{"formula": "the reaction RuOF4* → RuOF3* + F* on Ru(0001) precovered with 9.8 O per nm²", "case": "1.02 nm² cell", "xc": "harmonic transition-state theory on rev-vdW-DF2", "remark": "this method missed its lab check on clean surfaces' barriers; the barrier may be too high, as the path starts above the reactants' lowest state; the layer rearranges into a higher form than its reference, and a lower one may exist; the path may rise further; only an estimate, as no saddle converged; may be too fast, as any rise to the separated fragments isn't counted", "log10(reaction probability per collision from the gas) at 300 °C, site blocking by the layer ignored": 0.0}
{"formula": "loss of one H atom from adsorbed HCHO to the Mo(110) surface, leaving HCO* and H*, at a CH2CHCH2 precoverage of 2.7 per nm²", "case": "lateral cell area: 1.12 nm²", "xc": "harmonic transition-state theory on RPBE//rev-vdW-DF2", "remark": "any barrier to entering the layer is left out", "log10(reaction probability per collision from the gas) at 300 °C, site blocking by the layer ignored": 0.0}
{"formula": "Al(CH3)3* → Al(CH3)2* + CH3* step on acac-precovered Rh(111) (1.9 acac nm⁻²)", "case": "1.57 nm² cell, acac: acetylacetonate", "xc": "harmonic transition-state theory on rev-vdW-DF2", "remark": "this method missed its lab check on clean surfaces' barriers; may be too fast, as any rise to the separated fragments isn't counted", "log10(reaction probability per collision from the gas) at 300 °C, site blocking by the layer ignored": 0.0}
{"formula": "the reaction CH3CH2I* → CH3CHI* + H* on Ir(111) precovered with 7.8 CO per nm²", "case": "1.03 nm² cell", "xc": "harmonic transition-state theory on optB88-vdW//rev-vdW-DF2", "remark": "the same calculation in rev-vdW-DF2 missed its lab check on clean surfaces' barriers; the barrier may be too high, as the path starts above the reactants' lowest state; the layer rearranges into a higher form than its reference, and a lower one may exist", "log10(reaction probability per collision from the gas) at 300 °C, site blocking by the layer ignored": -10.8}